First-principles data

Formula; Symmetry; Case; Theory; Surface energy [J m⁻²]
HfMoGe (hafnium molybdenum germanide); #62; (001) surface plane, 12.4 Å film; r²SCAN; 2.29